Calculated properties

Task: estimate the r2SCAN meta-GGA result for the lithium magnesium iridium oxide LiMgIrO4 in Imma.
Answer: Ir 5d orbital occupancy per atom 6.4, centre of gravity of the occupied Ir 5d states with respect to the top of the valence band -4.07 eV, O 2p orbital occupancy per atom 5.1 and centre of gravity of the occupied O 2p states with respect to the top of the valence band -3.53 eV

Task: estimate the r2SCAN meta-GGA result for the lanthanum iron platinum nitride La2FePtN in P4/mmm.
Answer: La 5d orbital occupancy per atom 2.0, centroid of the occupied La 5d PDOS (EF = 0) -2.78 eV, La 4f orbital occupancy per atom 0.2, centroid of the occupied La 4f PDOS (EF = 0) -2.51 eV, Fe 3d orbital occupancy per atom 6.5 and centroid of the occupied Fe 3d PDOS (EF = 0) -2.89 eV

Task: estimate the r2SCAN meta-GGA result for the Hf-Ti compound HfTi5 in Immm.
Answer: Hf 5d orbital occupancy per atom 3.2, centroid of the occupied Hf 5d PDOS (EF = 0) -1.76 eV, Ti 3d orbital occupancy per atom 2.9 and centroid of the occupied Ti 3d PDOS (EF = 0) -1.34 eV

Q: What does r2SCAN meta-GGA give for La4Mg3Co2 in P2/m?
A: The La 5d orbital occupancy per atom is 2.7, the centroid of the occupied La 5d PDOS (EF = 0) is -1.49 eV, the La 4f orbital occupancy per atom is 0.1, the centroid of the occupied La 4f PDOS (EF = 0) is -1.09 eV, the Co 3d orbital occupancy per atom is 7.8 and the centroid of the occupied Co 3d PDOS (EF = 0) is -1.89 eV.